hexagonal La<sub>2</sub>O<sub>3</sub> (P-3m1), manganese-for-lanthanum substitution, charge -1, spin 5/2, about C3v symmetry, nucleus: O with 1 Mn at 2.08 Å and 3 La at 2.41 to 2.48 Å, 2.08 Å from the atom with the most spin, mean of 3 alike by hybrid DFT (HSE06) => ¹⁷O principal hyperfine coupling constant (smallest in magnitude) -3.35 MHz, ¹⁷O HFC principal value A<sub>ii</sub> (second largest in magnitude) -4.35 MHz, oxygen-17 hyperfine interaction tensor eigenvalue farthest from zero -4.73 MHz, core-polarisation term of the isotropic ¹⁷O HFCC 1.01 MHz
sapphire (Al<sub>2</sub>O<sub>3</sub>), nickel interstitial, charge +3, spin 1/2, about Ci symmetry, nucleus: O with 1 Ni at 1.85 Å and 4 Al at 1.91 to 2.17 Å, 1.85 Å from the atom with the most spin, mean of 2 alike by hybrid DFT (HSE06) => ¹⁷O principal hyperfine coupling constant (smallest in magnitude) -9.65 MHz, ¹⁷O HFC principal value A<sub>ii</sub> (second largest in magnitude) -10.0 MHz, oxygen-17 hyperfine interaction tensor eigenvalue farthest from zero -12.8 MHz, core-polarisation term of the isotropic ¹⁷O HFCC -0.77 MHz
monoclinic HfO<sub>2</sub> (P2<sub>1</sub>/c), barium–carbon complex (Ba<sub>Hf</sub>–C<sub>O</sub>), charge +1, spin 1/2, on the O site with 3 Hf at a mean 2.08 Å, about C1 symmetry, nucleus: O with 1 C at 1.40 Å and 3 Hf at 2.23 to 2.40 Å, 1.4 Å from the atom with the most spin by hybrid DFT (HSE06) (remark: this charge is never the stable one) => ¹⁷O principal hyperfine coupling constant (smallest in magnitude) 0.79 MHz, ¹⁷O HFC principal value A<sub>ii</sub> (second largest in magnitude) -0.80 MHz, oxygen-17 hyperfine interaction tensor eigenvalue farthest from zero -53.8 MHz, core-polarisation term of the isotropic ¹⁷O HFCC 13.0 MHz
monoclinic ZrO2 (P21/c), Mg on Zr's site next to Ta on Zr's site, charge -2, spin 1/2, about C1 symmetry, nucleus: O with 1 Zr at 1.98 Å, 1 Ta at 2.00 Å and 1 Mg at 2.16 Å, 2.0 Å from the atom with the most spin by hybrid DFT (HSE06) => ¹⁷O principal hyperfine coupling constant (smallest in magnitude) 0.94 MHz, ¹⁷O HFC principal value A<sub>ii</sub> (second largest in magnitude) 7.80 MHz, oxygen-17 hyperfine interaction tensor eigenvalue farthest from zero 8.99 MHz, core-polarisation term of the isotropic ¹⁷O HFCC -0.34 MHz
beta-Ga<sub>2</sub>O<sub>3</sub> (C2/m), chlorine–iron complex (Cl<sub>O</sub>–Fe<sub>Ga</sub>), charge +1, spin 5/2, on the O site with 3 Ga at a mean 1.91 Å and the Ga site with 6 O at a mean 2.00 Å, about C1 symmetry, nucleus: O with 3 Ga at 1.88 to 2.04 Å and 1 Fe at 2.13 Å, 2.13 Å from the atom with the most spin by hybrid DFT (HSE06) => ¹⁷O principal hyperfine coupling constant (smallest in magnitude) -6.76 MHz, ¹⁷O HFC principal value A<sub>ii</sub> (second largest in magnitude) -7.11 MHz, oxygen-17 hyperfine interaction tensor eigenvalue farthest from zero -14.4 MHz, core-polarisation term of the isotropic ¹⁷O HFCC 1.89 MHz
bixbyite Y<sub>2</sub>O<sub>3</sub>, bismuth-for-yttrium substitution, charge -3, spin 1/2, on the Y site with 6 O at a mean 2.28 Å, about C1 symmetry, nucleus: O with 3 Y at 2.13 to 2.25 Å, 2.85 Å from the atom with the most spin by hybrid DFT (HSE06) (remark: this charge is never the stable one) => ¹⁷O principal hyperfine coupling constant (smallest in magnitude) -38.1 MHz, ¹⁷O HFC principal value A<sub>ii</sub> (second largest in magnitude) -38.5 MHz, oxygen-17 hyperfine interaction tensor eigenvalue farthest from zero -69.0 MHz, core-polarisation term of the isotropic ¹⁷O HFCC 8.02 MHz
rutile GeO<sub>2</sub> (P4<sub>2</sub>/mnm), fluorine–vacancy complex (F<sub>O</sub>–V<sub>O</sub>), charge 0, spin 1/2, about C2v symmetry, nucleus: O with 3 Ge at 1.88 to 1.89 Å, 4.37 Å from the atom with the most spin, mean of 4 alike by hybrid DFT (HSE06) => ¹⁷O principal hyperfine coupling constant (smallest in magnitude) -6.90 MHz, ¹⁷O HFC principal value A<sub>ii</sub> (second largest in magnitude) -6.94 MHz, oxygen-17 hyperfine interaction tensor eigenvalue farthest from zero -9.38 MHz, core-polarisation term of the isotropic ¹⁷O HFCC 0.46 MHz
α-quartz SiO<sub>2</sub> (P3<sub>2</sub>21), silver-for-silicon substitution, charge +1, spin 1, about C1 symmetry, nucleus: O with 1 Si at 1.70 Å and 1 Ag at 2.23 Å, 2.94 Å from the atom with the most spin by hybrid DFT (HSE06) (remark: a lower, rearranged state exists; may be spin-contaminated) => ¹⁷O principal hyperfine coupling constant (smallest in magnitude) 43.7 MHz, ¹⁷O HFC principal value A<sub>ii</sub> (second largest in magnitude) 45.8 MHz, oxygen-17 hyperfine interaction tensor eigenvalue farthest from zero -156 MHz, core-polarisation term of the isotropic ¹⁷O HFCC 56.5 MHz
MgO (Fm-3m), gallium–lithium complex (Ga<sub>Mg</sub>–Li<sub>Mg</sub>), charge -1, spin 1/2, about C2v symmetry, nucleus: O with 5 Mg at 2.02 to 2.10 Å, 2.34 Å from the atom with the most spin, mean of 2 alike by hybrid DFT (HSE06) (remark: this charge is never the stable one) => ¹⁷O principal hyperfine coupling constant (smallest in magnitude) -114 MHz, ¹⁷O HFC principal value A<sub>ii</sub> (second largest in magnitude) -114 MHz, oxygen-17 hyperfine interaction tensor eigenvalue farthest from zero -148 MHz, core-polarisation term of the isotropic ¹⁷O HFCC 7.16 MHz
ZrSiO4 (I41/amd), F on O's site next to La on Zr's site, charge +1, spin 1/2, about C1 symmetry, nucleus: O with 1 Si at 1.60 Å, 1 Zr at 2.14 Å and 1 La at 2.45 Å, 2.43 Å from the atom with the most spin by hybrid DFT (HSE06) (remark: the defect's images may have set the spin's place) => ¹⁷O principal hyperfine coupling constant (smallest in magnitude) 9.33 MHz, ¹⁷O HFC principal value A<sub>ii</sub> (second largest in magnitude) 9.52 MHz, oxygen-17 hyperfine interaction tensor eigenvalue farthest from zero -33.5 MHz, core-polarisation term of the isotropic ¹⁷O HFCC 12.0 MHz
rutile TiO<sub>2</sub>, molybdenum-for-titanium substitution, charge 0, spin 1, about C2h symmetry, nucleus: O with 2 Ti at 1.89 to 1.95 Å and 1 Mo at 2.05 Å, 2.05 Å from the atom with the most spin, mean of 2 alike by hybrid DFT (HSE06) => ¹⁷O principal hyperfine coupling constant (smallest in magnitude) -0.44 MHz, ¹⁷O HFC principal value A<sub>ii</sub> (second largest in magnitude) -0.56 MHz, oxygen-17 hyperfine interaction tensor eigenvalue farthest from zero 6.47 MHz, core-polarisation term of the isotropic ¹⁷O HFCC 2.06 MHz
HfZrO<sub>4</sub> (Pc), tungsten-for-hafnium substitution, polar orthorhombic phase, Hf and Zr in alternate (001) planes, charge 0, spin 1, about C1 symmetry, nucleus: O with 1 Hf at 2.05 Å, 1 W at 2.12 Å and 1 Zr at 2.13 Å, 2.12 Å from the atom with the most spin by hybrid DFT (HSE06) => ¹⁷O principal hyperfine coupling constant (smallest in magnitude) 0.59 MHz, ¹⁷O HFC principal value A<sub>ii</sub> (second largest in magnitude) -3.01 MHz, oxygen-17 hyperfine interaction tensor eigenvalue farthest from zero 4.35 MHz, core-polarisation term of the isotropic ¹⁷O HFCC 1.22 MHz
HfSiO<sub>4</sub> (I4<sub>1</sub>/amd), fluorine–hydrogen complex (F<sub>O</sub>–H<sub>i</sub>), charge +1, spin 1/2, about C1 symmetry, nucleus: O with 1 Si at 1.64 Å, 1 H at 1.82 Å and 2 Hf at 2.14 to 2.29 Å, 1.82 Å from the atom with the most spin by hybrid DFT (HSE06) (remark: this charge is never the stable one) => ¹⁷O principal hyperfine coupling constant (smallest in magnitude) -37.0 MHz, ¹⁷O HFC principal value A<sub>ii</sub> (second largest in magnitude) -37.7 MHz, oxygen-17 hyperfine interaction tensor eigenvalue farthest from zero -99.5 MHz, core-polarisation term of the isotropic ¹⁷O HFCC 16.7 MHz